Compound  Symmetry  System  Theory  Remark  Result
monoclinic HfO2  P21/c, #14  Hg atom occupying a Hf lattice site, charge -1, spin 1/2, about C1 symmetry, nucleus: Hf with 7 O at 2.01 to 2.32 Å, 4.65 Å from the atom with the most spin  HSE06  -  spin density integrated over the atom's Voronoi cell 0.002 electrons; p-orbital spin population in the atom's PAW sphere 0.001 electrons; d-orbital spin population in the atom's PAW sphere 0.002 electrons
4H-CSi  P63mc, #186  defect pair of the O interstitial and a P atom occupying a C lattice site, 4H polytype, charge 0, spin 1/2, on the quasi-cubic site of C, about C1 symmetry, nucleus: Si with 4 C at 1.91 to 1.93 Å, 3.18 Å from the atom with the most spin  HSE06  this charge is never the stable one; probably depends on the cell's size; sensitive to the k-mesh  spin density integrated over the atom's Voronoi cell 0.010 electrons; s-orbital spin population in the atom's PAW sphere 0.005 electrons; p-orbital spin population in the atom's PAW sphere 0.001 electrons; d-orbital spin population in the atom's PAW sphere 0.001 electrons
A-type La2O3  -  Y atom occupying a La lattice site, charge -1, spin 1/2, about Cs symmetry, nucleus: La with 7 O at 2.32 to 2.75 Å, 3.87 Å from the atom with the most spin  HSE06  the defect's images may have set the spin's place  spin density integrated over the atom's Voronoi cell 0.006 electrons; d-orbital spin population in the atom's PAW sphere 0.003 electrons; f component of the site's PAW-sphere spin magnetisation 0.002 electrons